Holes in Cs$_{2}$PdC$_{2}$ in P-3m1, No. 164 was studied in HSE06 + spin-orbit coupling, where its (S²σ/τ)_max at T = 300 K equals 44 ×10¹⁰ W/(m K² s), its (S²σ/τ)_max at T = 600 K equals 85 ×10¹⁰ W/(m K² s) and its (S²σ/τ)_max at T = 900 K equals 110 ×10¹⁰ W/(m K² s).